Simulation summary

transition-state theory on rev-vdW-DF2//r2SCAN+rVV10 gives bis(cyclopentadienyl)dimethylhafnium adsorbed on a full inhibitor layer of trimethoxy(propyl)silane (bound by Si(nPr)(OMe)3 → SiC5H13O2* + CH2O* + ½ H2; 2.0 per nm²), less one molecule per cell, on bare W(110) surface (at a gas pressure of 10 Pa, in a 1.48 nm² simulation cell) (remark: not checked against measurements; the reference layer relaxed to a lower form; with estimated vibrations) a log10 of the fractional coverage of physisorbed or chemisorbed intact molecules in equilibrium with the gas at 250 °C, not counting reactions of -0.3.